Calculated properties

Formula, Space group, System, Functional, Minimum optical phonon frequency ω_min at the Γ point (imaginary modes negative) [cm^-1]
GaInSSe, "R3m, No. 160", under biaxial strain of -1.6% in the (0001) plane, PBE+D3(BJ), 47.52
Nb2Se5, I4/mmm, -, SevenNet-l3i5 (machine-learned potential), -61.07